Calculated properties

Si(111)–SiO₂ interface, Si atom (bonded to 4 O at 1.60 to 1.63 Å; 1.7 Å into the amorphous SiO2 from the interface) in a stack by r²SCAN ΔSCF on HSE06 geometries (remark: atoms' shifts narrowly missed their lab check; one small model of the interface; the frozen core made Si's shifts 12% too large in test molecules; includes this model's interface dipole) → Si 2p binding energy shift relative to the average inside the Si layer 3.43 eV